Calculated properties

bixbyite In2O3
functional: the study of doping limits (r2SCAN+rVV10, against HSE06's band edges)
p-type doping limit relative to the valence band maximum: 0.82 eV
n-type doping limit below the conduction band minimum: -2.13 eV

Ga7ScLa24O48 (#8)
functional: r2SCANh
volume: 15.8 Å^3/atom

AlSrSiN3 (#9)
functional: a fit to the RPA's screening (on r2SCAN's bands)
range-separation parameter: 1.41 Å⁻¹

Sc4Mg3 (I4/mmm)
functional: r2SCAN+rVV10
remark: the magnetic order is undecided
magnetic moment: 0.00 μ_B/atom

AuTc2Hf3 (#123)
functional: DFT (r2SCAN)
volume: 18.0 Å^3/atom

BeCd4Mg11Te16 (#121)
functional: HSEsol
theoretical bandgap energy: 2.67 eV

Ag8CoSn3Te4S8 (Fmm2)
functional: r2SCAN+rVV10
mass per unit volume: 5.50 g/cm3
formation energy with respect to competing phases: 111 meV atom⁻¹
cohesive energy of the solid: 3.33 eV/atom
N(EF): 0.21 per eV per atom

Ta5Li7O16 (#1), NSP calculation
functional: r2SCAN+U
formation energy: -2.88 eV/atom

VNb15Mg32O72 (#143)
functional: DFT (r2SCAN)
formation energy: -2.99 eV/atom

PtCr2O8 (P-3)
functional: r2SCAN+rVV10
formation energy: -1.38 eV/atom

tetragonal Ruddlesden-Popper Hf2Sr3O7 (#139)
functional: hybrid DFT (HSE06)
electron Fermi-surface complexity factor calculated with the HSE06 hybrid functional: 2.2
minimum eigenvalue of the electron effective mass tensor at the HSE06 level: 0.36 m0
largest principal electron effective mass (HSE06): 13.38 m0
min[E_CB2(k) − E_CB1(k)] for k near the CBM (HSE06): 0.22 eV
assured electron complexity factor (HSE06): 2.2
assured m*_DOS,e (HSE06): 0.90 m0

ordered HgTe0.2Se0.8 (#156)
functional: r2SCAN+rVV10
volume: 30.1 Å^3/atom

Mo7La7O30 (#148)
functional: r2SCAN+U
B0: 115 GPa

Ti5Cs2O11 (#12)
functional: r2SCAN+U
volume: 15.8 Å^3/atom

SrZn7O8 (P3m1)
functional: the study of doping limits (r2SCAN, against HSE06's band edges)
n-type doping limit below the conduction band minimum: -1.25 eV
p-type doping limit relative to the valence band maximum: 0.77 eV

Ag2GeTe2Se (#44)
functional: r2SCAN+rVV10
B0: 50 GPa

Zn2PtSc (#59)
functional: DFT (r2SCAN)
magnetic moment: 0.00 μ_B/atom

ZrSb (#194)
functional: DFT (r2SCAN)
magnetic moment: 0.00 μ_B/atom

Ir7W (#225), (331) surface
functional: DFT (r2SCAN)
surface energy σ: 3.04 J m⁻²

BiSbTe3 (P2/m), Nb on Bi's site
functional: the study of a defect in HSE06 (with r2SCAN+rVV10's lattice and size correction)
HSE06 donor charge transition level below the conduction band minimum: 0.39 eV
defect acceptor charge transition level (CTL) relative to EV from the HSE06 hybrid functional: 0.53 eV
deepest defect level from the nearest band edge (HSE06): 0.25 eV

MoHfC2 (#160), (01-12) surface
functional: DFT (r2SCAN)
surface energy σ: 2.75 J m⁻²

Na3SrMnN3 (R-3)
functional: DFT (r2SCAN)
mass per unit volume: 3.54 g/cm3
formation energy with respect to competing phases: 123 meV atom⁻¹
cohesive energy of the solid: 3.20 eV/atom

Cr2La3N6 (#139)
functional: DFT (r2SCAN)
formation energy: -1.19 eV/atom

Cd2Sn2SbAs3 (C2)
functional: r2SCAN+rVV10
formation energy: -0.14 eV/atom

Zr4VNi4P4 (I4/m)
functional: DFT (r2SCAN)
{001} Wulff area fraction: 3.3 %

HfTiO4 (P-1), (001) surface
functional: DFT (r2SCAN)
surface energy σ: 0.95 J m⁻²

Li2SiF6 (#150)
functional: r2SCAN+rVV10
formation energy: -3.42 eV/atom
measured: formation enthalpy = -2880 kJ/mol, or -3.317 eV/atom (298.15 K)

In3CuP2Te2 (#115)
functional: DFT (r2SCAN)
volume: 27.9 Å^3/atom

Pt5TlSi (P4/mmm), (112) surface
functional: DFT (r2SCAN)
vacuum work function: 5.01 eV

gamma-Sr2GeSe4
functional: the study of doping limits (r2SCAN, against HSE06's band edges)
n-type doping limit below the conduction band minimum: 0.81 eV

Y3VCo8 (R3m), (0001) surface
functional: DFT (r2SCAN)
surface energy σ: 1.64 J m⁻²

ordered Ga0.5Al0.5Cl2 (#52)
functional: G0W0@r2SCAN
theoretical G0W0 band gap: 6.82 eV